| Compound | Space group | Case | Functional | Remark | Result |
|---|---|---|---|---|---|
| Cu(111) (clean surface) | - | reaction SiH3(NSi2H6) → SiH2(NSi2H6)* + H*, surface cell area 0.88 nm² | r2SCAN+rVV10 | - | Si–H separation at the saddle point for the bond that breaks 1.85 Å; lower limit on the imaginary-mode wavenumber at the TS 401 cm-1; zero-point energy correction to the transition-state energy relative to the separated reactants -0.16 eV |
| LaRuSi3 | I4mm, #107 | r2SCAN-relaxed structure | r2SCAN + SOC + Boltzmann transport with a constant mean free path | not checked against measurements | orbital MR (B ⊥ I, Bλ = 100 T nm, three-axis average) 0.53 %; orbital MR (B ⊥ I, Bλ = 1000 T nm, three-axis average) 23 %; longitudinal Lorentz-force magnetoresistance Δρ/ρ0 (three-axis mean, B × mean free path = 100 T nm) 0.15 %; longitudinal Lorentz-force magnetoresistance Δρ/ρ0 (three-axis mean, B × mean free path = 1000 T nm) 5.0 % |
| the reaction C2* → 2 C* on Rh(211) | - | - | harmonic transition-state theory on r2SCAN+rVV10//rev-vdW-DF2 | the same calculation in rev-vdW-DF2 missed its lab check on barriers; the slab's lower magnetic state isn't used | 200 °C forward rate constant, log10(k/s⁻¹) -2.7; 300 °C forward rate constant, log10(k/s⁻¹) 0.1; 400 °C forward rate constant, log10(k/s⁻¹) 2.0; log10 of the reverse reaction rate per site in s⁻¹ at unit coverages and 300 °C -6.4 |
| a-In-Zn-O (cation ratio In:Zn = 2:1) | - | In atom (bonded to 6 O; 3.84 Å from the defect) at interstitial H (charge -1; as a hydroxyl; nearest metals In at 2.3 Å, Zn at 2.3 Å, In at 2.4 Å, In at 2.5 Å and In at 2.9 Å) | LAK on r2SCAN geometries | such values missed their lab check, which had only other elements; a learned potential made the glass; it may ionize in a larger cell; metals trap two of the electrons, and in HSE06 such forms are almost never as stable as charge +1; includes a lasting rearrangement of the glass | ¹¹⁵In C_Q 253 MHz |
| glassy InGaZnO4 | - | Ga atom (bonded to 4 O; 3.90 Å from the defect) at an O vacancy (charge 0; the missing O was bonded to 1 In and 2 Zn; nearest metals Zn at 1.9 Å, In at 1.9 Å, Zn at 2.3 Å, Ga at 2.8 Å and Ga at 3.0 Å) | r²SCAN | not checked against measurements; a learned potential made the glass; with the core hole its sign may differ | initial-state Ga 1s core-level binding energy shift relative to the Ga average in the defect-free film 0.48 eV; initial-state Ga 1s core-level binding energy shift relative to the same atom in the defect-free structure 0.09 eV |
| one H substituting for O in amorphous In-Ga-Zn oxide (In:Ga:Zn = 1:2:1) | - | H attached to both Ga (1.65 Å) and Zn (1.76 Å), 2.59 Å from the closest O, charge state q = 0 | r²SCAN | a learned potential made the glass | Bader charge of H -0.42 e |
| 4H-SiC | P63mc | As on Si's site next to interstitial H, 4H polytype, charge +1, spin 1/2, on the quasi-cubic site of Si, about Cs symmetry, nucleus: C with 3 Si at 1.89 to 1.90 Å and 1 As at 1.92 Å, 1.92 Å from the atom with the most spin | HSE | this charge is never the stable one | principal ¹³C hyperfine coupling constant of smallest magnitude 12.2 MHz; principal ¹³C hyperfine coupling constant of intermediate magnitude 12.3 MHz; largest-magnitude principal value of the ¹³C hyperfine tensor 34.9 MHz; core spin-polarisation contribution to the ¹³C Fermi contact term -7.30 MHz |
| alpha-quartz silica | - | (Ge(Si)–B(Si)) defect complex, charge +1, spin 1, about C1 symmetry, nucleus: O with 1 B at 1.43 Å and 1 Ge at 1.79 Å, 2.49 Å from the atom with the most spin | DD-PBE0 on HSE06 geometries | HSE06, which gave the structure, may spread the hole too far | ¹⁷O A_iso -36.2 MHz; oxygen-17 anisotropic hyperfine constant b, defined by A∥ = a + 2b -34.1 MHz; nuclear quadrupole coupling constant of ¹⁷O 7.05 MHz; net unpaired spin inside the atomic Voronoi polyhedron 0.420 electrons |
| gas-phase ion-pair dissociation e⁻ + GeClBr2 → GeBr2⁺ + Cl⁻ + e⁻ | - | - | r2SCAN-D4//ωB97X-D3(BJ) | not checked against measurements | thermochemical threshold Eth(0 K) 8.15 eV |
| AlN (wurtzite), Mg content 8.33% and Hf content 8.33% of cation sites | - | film orientation (0001), -2% biaxial strain, Al40Mg4Hf4N48 simulation cell, one quasi-random structure | GGA-PBEsol | not checked against measurements | cell length a 3.116 Å; unit-cell parameter c 5.081 Å |
| gas-phase reaction MoO2Br2 + Si(OOH)(OSiH3)3 → MoO(OOSi(OSiH3)3)(OH)Br2 | - | second reactant: a molecular model of a hydroperoxide; surface modeled: silica | ωB97M-V//ωB97X-D3(BJ) | not checked against measurements; another of the model's groups binds in the highest saddle, which may lie too low | activation enthalpy at 298 K relative to the separated reactants on the singlet surface 60.4 kJ/mol |
| ruthenium(30-31) surface | P63/mmc, #194 | miscut from (10-10), no reconstruction, short first interlayer spacing on the terrace, lowest-energy step-edge termination (PBEsol), minimum coordination number 8 at Ru | RPBE on rescaled PBEsol geometries | not checked against measurements | specific surface energy 2.77 J/m^2 |
| formation of SiH2I* and an adsorbed iodine atom from SiH2I2* on silicon-terminated C49-type TiSi2(021) (Miller indices for a < c < b) | - | - | rev-vdW-DF2 | it probably has a faster way to split; the saddle is mainly another motion than the bond's breaking; further bonds break past the saddle | TS I···Si distance (bond cleavage) 2.48 Å; ν_imag of the transition state (magnitude, slab frozen) 31 cm-1; transition-state net Bader charge of the adsorbate -0.10 e; E_ZPE(TS) − E_ZPE(IS) -0.04 eV |
| amorphous InGaZnO_x (In/Ga/Zn molar ratio 2/3/1) | - | O atom (bonded to 3 Ga at 1.86 to 1.89 Å), pristine, quenched model 2 | LAK on r2SCAN geometries | such values missed their lab check; a learned potential made the glass | ¹⁷O quadrupole coupling constant (C_Q) 4.51 MHz |
| polar o-Hf0.5Zr0.5O2 with 12.5% of the cations replaced by Gd and 3.12% of the O sites left vacant as compensation | - | (111) film, 0% biaxial strain, Hf14Zr14Gd4O62 SQS cell, single domain, axis 1 = long axis, axis 3 ∥ P (fluorite reference) | GGA-PBEsol | not checked against measurements | stiffness tensor element c44 69 GPa; stiffness tensor element c55 57 GPa; stiffness tensor element c66 93 GPa |
| monoclinic hafnia | - | (Si(Hf)–N(O)) defect complex, charge +2, spin 1/2, on the O site with 3 Hf at a mean 2.08 Å, about C1 symmetry, nucleus: N with 1 O at 1.36 Å, 1 Si at 1.82 Å and 1 Hf at 2.22 Å, part of the defect and with the most spin | HSE | - | ¹⁴N principal hyperfine coupling constant (smallest in magnitude) -0.90 MHz; intermediate-magnitude principal value of the ¹⁴N hyperfine tensor -3.07 MHz; largest-magnitude principal component of the nitrogen-14 hyperfine interaction 121 MHz; core contribution to A_iso(¹⁴N) -41.1 MHz |
| the reactant complex of the gas-phase ligand exchange SnCl4 + AlI3 → SnCl3I + AlClI2 | - | singlet | ωB97X-D3(BJ) | - | Sn–Cl distance (bond broken in the reaction) 2.50 Å; Sn-Cl Mayer bond order (bond broken by the reaction) 0.60; Al–I distance (bond broken in the reaction) 2.57 Å; Al-I Mayer bond order (bond broken by the reaction) 0.76; Sn–I separation for the bond created by the reaction 2.87 Å; Mayer bond order of the new Sn–I bond made by the reaction 0.66 |
| amorphous In-Ga-Zn oxide (In:Ga:Zn = 5:1:6) | - | Zn atom (bonded to 4 O; 2.14 Å from the defect) at an O vacancy (charge 0; the missing O was bonded to 1 In, 1 Ga and 2 Zn; nearest metals Ga at 1.5 Å, In at 2.0 Å, Zn at 2.1 Å, Zn at 2.8 Å and Zn at 2.9 Å) | HSE06 on r2SCAN geometries | such values missed their lab check; a learned potential made the glass; the sign means little, as η is near 1 | ⁶⁷Zn quadrupole coupling constant (C_Q) -20.6 MHz |
| gaseous InMe2(NHtBu) | - | name: (tert-butylamido)dimethylindium | ωB97X-D3(BJ) | - | r(In-C) (center to ligand) 2.145 Å; In–N distance 2.022 Å; C–In–C interatomic angle 128 °; smallest C–In–N valence angle 110 °; largest angle subtended at In by C and N 122 ° |
| amorphous In-Ga oxide (In:Ga = 2:1) | - | In atom (bonded to 6 O at 2.09 to 2.34 Å), defect-free, quenched sample 1 | r2SCAN with semicore states | such values missed their lab check, which had only other elements; a learned potential made the glass | ¹¹⁵In C_Q -155 MHz |
| OH-terminated a-TiO2 (4.1 groups/nm²) following O–H* + Ru(tmm)(CO)3(g) → O–Ru(CO)3(tmm·H)* | - | reaction Ru(CO)3(tmm·H)* + H2 → Ru(CO)2(tmm·H)(H2)* + CO, cell footprint 1.46 nm², gas pressure set to 10 Pa | transition-state theory on rev-vdW-DF2//r2SCAN+rVV10 | not checked against measurements; a lower path may exist; one patch of a glass that a learned potential made; with estimated vibrations | log10 of the net rate per site in s⁻¹ at 150 °C, ignoring competing reactions -15.6; log10 of the net rate per site in s⁻¹ at 250 °C, ignoring competing reactions -12.0; log10 of the net rate per site in s⁻¹ at 350 °C, ignoring competing reactions -9.5; log10 of the net rate per site in s⁻¹ at 450 °C, ignoring competing reactions -7.7 |
| amorphous SiO2 on β-Ga2O3(010) | - | Ga atom (bonded to 4 O at 1.76 to 1.94 Å; at the interface) in a stack | HSE | one small model of the interface | ground-state intrinsic atomic orbital (IAO) charge on the gallium atom 1.19 e |
| bare (100) face of TiN | - | reaction SiMe2(tBu)(NMe2) → SiMe2(tBu)* + NMe2* (SiMe2(tBu)(NMe2) = (tert-butyl)(dimethylamino)dimethylsilane), cell footprint 1.16 nm², gas pressure set to 10 Pa | transition-state theory on rev-vdW-DF2//r2SCAN+rVV10 | this method missed its lab check on sticking probabilities; the product can fall back, so it assumes a further step that takes 1 s | log10 of the net rate per site in s⁻¹ at 150 °C, ignoring competing reactions -12.5; log10 of the net rate per site in s⁻¹ at 250 °C, ignoring competing reactions -12.7; log10 of the net rate per site in s⁻¹ at 350 °C, ignoring competing reactions -13.0; log10 of the net rate per site in s⁻¹ at 450 °C, ignoring competing reactions -13.2 |
| W vacancy in free-standing monolayer 2H-WSe2 under 2% biaxial tensile strain | - | - | rev-vdW-DF2 | not checked against measurements | formation energy for charge state q = 0, with μ_W from body-centered cubic W 4.91 eV; E^f(q = 0) at the W-rich limit 4.91 eV; E^f(q = 0) at the Se-rich limit 3.46 eV |
| fluorinated monoclinic ZrO2(-111) surface at a F coverage of 18.0 nm⁻² | - | reaction Zr* + 4 F* + 2 Hhfac(g) → Zr vacancy + ZrF2(hfac)2(g) + 2 HF(g) at a top Zr atom (originally bonded to already come out onto the surface, 6.4 Å from its site, and has 6 F), rebuilt surface, 1.33 nm² simulation cell | ωB97M-V//r2SCAN+rVV10 | r2SCAN+rVV10 missed its lab check on which materials etch; the surface has many rebuilt forms, and lower ones may exist; the surface is metastable, as it has a lower form | total reaction energy per atom removed 2.02 eV |
| N dangling bond (backed by three Al) with O in place of the N near the interface of Al2O3 on Al0.25Ga0.75N(0001) | - | at a depth of 1.3 Å in Al0.25Ga0.75N, measured from interface 2 between its N face (000-1) and Al2O3 | HISS | one site in one model; the same calculation in HSE06 missed its lab check | Fermi level position above the Al0.25Ga0.75N VBM where the stable charge state changes between +1 and 0 1.22 eV |
| dissociation of adsorbed RuCl3 into RuCl2* and Cl* on Al-terminated RuAl(100) | - | - | harmonic transition-state theory on r2SCAN+rVV10//rev-vdW-DF2 | the same calculation in rev-vdW-DF2 missed its lab check on barriers; a bond is so stretched that an adsorbate may be little more than its pieces | 200 °C forward rate constant, log10(k/s⁻¹) 11.8; 300 °C forward rate constant, log10(k/s⁻¹) 11.9; 400 °C forward rate constant, log10(k/s⁻¹) 12.0 |
| nickel monoaluminide | Pm-3m, #221 | vacancy-mediated migration of Fe, Al-site substitutional–vacancy pair, vacancy also on the Al site | r²SCAN | not checked against measurements | solute–vacancy binding enthalpy at 0 K (positive when the pair is bound) 0.03 eV |
| formation of neutral [Al(C3H2O4)(OH)(H2O)3] and H⁺ from the [Al(C3H2O4)(H2O)4]⁺ cation in water | - | ligand, in any protonation state: malonate | DLPNO-CCSD(T)/CBS//B3LYP-D4 plus ωB97M-V/SMD solvation with no outer waters and a literature proton hydration energy | the same calculation in ωB97M-V/SMD missed its lab check; the method's mean absolute error on like measurements is 4.4 log units | pKa (25 °C) 3.4 |
| amorphous Al2O3 with 7.2 F atoms/nm² | - | Al atom (bonded to 3 Cl, and to F of the surface) of intact adsorbed AlCl3, θ = 0.90 nm⁻² | HSE06 ΔSCF on r2SCAN+rVV10 geometries | not checked against measurements; one small patch, and a learned potential made the glass; the surface is metastable, as it has a lower form; a bond of the surface opens | shift in Al 2p3/2 core ionisation energy relative to aluminum attached to 3 Cl in AlCl3 gas -0.92 eV |
| interstitial O in amorphous In-Zn oxide (In:Zn = 5:1) | - | at a site where it rests at charge 0 as a peroxide ion, with O bonded to In at 2.19 Å, In at 2.20 Å, In at 2.64 Å, and O bonded to In at 2.13 Å, In at 2.29 Å, Fermi level at the conduction band minimum, against ½O2 | HSE06 (relaxed in HSE06) | a learned potential made the glass; not checked against measurements, and a related check on crystals missed; one site in one model | formation energy in charge state -1 0.79 eV; formation energy in charge state -2 0.19 eV |
| wurtzite-type ZnO with calcium substituted on 25% of the cation sites | - | film orientation (0001), -3% biaxial strain, Zn36Ca12O48 simulation cell, one quasi-random structure | GGA-PBEsol | not checked against measurements | cell length a 3.264 Å; unit-cell parameter c 5.444 Å |